{"compound": "RhTeBr", "space_group": "P2_1/m, No. 11", "method": "HSE12s", "mean electron mass [electron masses]": 0.26}
{"compound": "ordered In0.2Ga0.8P", "space_group": "R3m, No. 160", "method": "LDA", "mean electron mass [electron masses]": 0.08}
{"compound": "ordered Mg0.5Zn0.5Sc2Se4", "space_group": "F-43m, No. 216", "method": "rev-vdW-DF2", "mean electron mass [electron masses]": 0.24}
{"compound": "ordered AlAs0.4Sb0.6", "space_group": "Cm, No. 8", "method": "OFR2", "remark": "doubtful", "mean electron mass [electron masses]": 0.40}
{"compound": "ScSiSe3", "space_group": "R-3, No. 148", "system": "2D sheet, 4 layers", "method": "rVV10", "remark": "doubtful: the result may have an error that comes from the set-up or the analysis", "mean electron mass [electron masses]": 0.69}
{"compound": "ZrTeS4", "space_group": "C2/m, No. 12", "system": "2D sheet, 2 layers", "method": "r2SCAN+D3(BJ)", "remark": "doubtful", "mean electron mass [electron masses]": 0.43}
{"compound": "CaThI6", "space_group": "C2/m, No. 12", "method": "rVV10", "mean electron mass [electron masses]": 0.89}
{"compound": "TiVO4", "space_group": "P21/m", "method": "r²SCAN", "mean electron mass [electron masses]": 1.56}